{"compound": "cubic Laves phase HfW₂", "method": "r2SCAN, for the best-conducting or the mean polarisation", "remark": "above a zero of ε1 at 0.69 eV that is too damped to count", "energy of the lowest plasmon for the best-conducting or the mean polarisation [eV]": 21.60}
{"compound": "Sr2PbO4", "space_group": "Cmce", "system": "gap: HSE06, wavelength: 589, thickness: 500", "method": "r²SCAN", "computed Kane energy of the transition across the least direct gap [eV]": 0.00}
{"compound": "HgSnS₃", "space_group": "No. 20", "method": "DD-RSH-CAM with spin-orbit coupling", "computed band gap [eV]": 2.5}
{"compound": "Mn₅Ge₃", "space_group": "No. 193", "method": "r²SCAN", "formation energy [eV per atom]": -0.2}